Computed values

Compound & Symmetry & System & Functional & Remark & Result \\
\hline
WC & P-6m2 & Br at a vacancy trap on the C sublattice, Br with 6 W and 8 C neighbors, including C vacancy formation, chemical potentials from gaseous Br2 for Br and the pure element for C & r²SCAN+rVV10 on rescaled r²SCAN geometries & not checked against measurements & solution energy (without zero-point energy) 5.63 eV; solution energy (with zero-point energy from r2SCAN) 5.68 eV \\
W2C & P-31m & interstitial Ge & optB86b-vdW on r²SCAN geometries & not checked against measurements & solution energy (against bulk Ge) 4.93 eV \\